## C24H18N6 (space group P-1, no. 2), +2.4% (010) biaxial strain, out-of-plane dimension fixed
rVV10 results
E_strained − E_unstrained: 0.931 meV atom⁻¹
mean in-plane stress (negative in compression): 0.576 GPa

## Sn4HfS8Se2 (space group C2/m, no. 12), +3% (001) biaxial strain, out-of-plane dimension fixed
SevenNet-l3i5+D3(BJ) (machine-learned potential) results
E_strained − E_unstrained: 14.41 meV atom⁻¹
mean in-plane stress (negative in compression): 3.088 GPa

## AgInSe2 (silver indium diselenide) (space group P42/m, no. 84), -0.5% uniaxial deformation along [100]
r2SCAN results
E_strained − E_unstrained: 0.045 meV atom⁻¹
uniaxial stress (tension positive): -0.051 GPa

## Hf2TiNi4Ge4 (space group Immm), +0.8% uniaxial strain along [010]
MACE-MPA-0 (machine-learned potential) results
E_strained − E_unstrained: 0.438 meV atom⁻¹
uniaxial stress (tension positive): 1.197 GPa

## La4O3 (space group I4/mmm), +1% biaxial strain in the (001) plane
SevenNet-0 (machine-learned potential) results
E_strained − E_unstrained: 2.125 meV atom⁻¹
mean in-plane stress (negative in compression): 1.670 GPa

## α2-trititanium aluminide, ε_biax = -1% in the (11-20) plane
r²SCAN+D3(BJ)-ATM results
E_strained − E_unstrained: 2.310 meV atom⁻¹
mean in-plane stress (negative in compression): -2.365 GPa

## Sr2Pd4As3Pb (space group P-4m2, no. 115), ε_biax = -2.25% in the (110) plane
PBEsol results
remark: doubtful
E_strained − E_unstrained: 7.507 meV atom⁻¹

## Ga3InN3Sb (space group Cm, no. 8), ε_biax = -2.4% in the (001) plane
r2SCAN results
remark: doubtful
E_strained − E_unstrained: 6.079 meV atom⁻¹

## RuIn3 (space group P42/mnm), +3% biaxial strain in the (110) plane, other dimensions held
HSE06 results
remark: doubtful: two programs disagree under PBEsol
E_strained − E_unstrained: 23.96 meV atom⁻¹

## Sn4Ir (space group Ccce, no. 68), -1% uniaxial deformation along [001]
PET-OMat-S (machine-learned potential) results
E_strained − E_unstrained: 0.546 meV atom⁻¹
uniaxial stress (tension positive): -0.713 GPa

## Ta7V (space group Pmmm), +1.6% biaxial strain in the (100) plane, other dimensions held
r2SCAN results
remark: doubtful
E_strained − E_unstrained: 11.89 meV atom⁻¹

## Zn2BeSe2Te (space group P3m1, no. 156), ε_biax = +2.25% in the (10-10) plane
PET-OMAD-S+D3(BJ) (machine-learned potential) results
E_strained − E_unstrained: 7.999 meV atom⁻¹
mean in-plane stress (negative in compression): 2.587 GPa

## GaAl2PAs2 (space group Imm2, no. 44), applied [100]–[001] shear of +2.25%
GFN1-xTB (tight binding) results
E_strained − E_unstrained: 1.478 meV atom⁻¹
τ_shear: 0.950 GPa

## SbInF6 (space group R-3, no. 148), -2.25% (0001) biaxial strain, out-of-plane dimension fixed
r2SCAN results
E_strained − E_unstrained: 3.133 meV atom⁻¹
mean in-plane stress (negative in compression): -0.785 GPa

## Ga2Ca2O5 (space group Ima2, no. 46), uniaxial [010] strain of +2.4%, laterally clamped
PET-OMAD-S (machine-learned potential) results
E_strained − E_unstrained: 4.926 meV atom⁻¹
uniaxial stress (tension positive): 5.367 GPa

## Fe3Pd2Ni (space group Imma), -0.8% biaxial strain in the (001) plane
PET-OMat-S (machine-learned potential) results
E_strained − E_unstrained: 1.087 meV atom⁻¹
mean in-plane stress (negative in compression): -1.727 GPa

## Zn2MgO3 (space group P-3m1, no. 164), ε_biax = +1.6% in the (0001) plane
r2SCAN results
E_strained − E_unstrained: 5.301 meV atom⁻¹
mean in-plane stress (negative in compression): 5.527 GPa

## InCuBr4 (space group C2/m, no. 12), ε_biax = +2.4% in the (100) plane
PET-MAD-S 1.6+D3(BJ) (machine-learned potential) results
E_strained − E_unstrained: 6.422 meV atom⁻¹
mean in-plane stress (negative in compression): 1.577 GPa

## ordered InAs0.875Sb0.125 (space group R3, no. 146), +3% uniaxial deformation along [11-20]
r2SCAN results
E_strained − E_unstrained: 5.499 meV atom⁻¹
uniaxial stress (tension positive): 2.202 GPa

## B1 indium(III) phosphide, uniaxial [110] strain of +2.4%, laterally clamped
PET-OMAD-S (machine-learned potential) results
E_strained − E_unstrained: 4.528 meV atom⁻¹
uniaxial stress (tension positive): 2.910 GPa

## InGaAl2P2SbAs (space group Cm), -2% biaxial strain in the (010) plane
r2SCAN results
E_strained − E_unstrained: 9.216 meV atom⁻¹
mean in-plane stress (negative in compression): -3.007 GPa

## ordered Mg0.5Cd0.5Se0.5Te0.5 (space group R3m, no. 160), ε_biax = -2% in the (10-10) plane
r2SCAN results
E_strained − E_unstrained: 5.386 meV atom⁻¹
mean in-plane stress (negative in compression): -1.343 GPa

## Al3Pt2 (space group P-3m1, no. 164), applied [0001]–[1-100] shear of +1.5%
CHGNet 0.3.0 (machine-learned potential) results
E_strained − E_unstrained: 0.263 meV atom⁻¹
τ_shear: 0.275 GPa

## Ni8Pt2FeMn5 (space group P-1, no. 2), ε_biax = -1% in the (001) plane
SevenNet-l3i5 (machine-learned potential) results
E_strained − E_unstrained: 1.633 meV atom⁻¹
mean in-plane stress (negative in compression): -2.170 GPa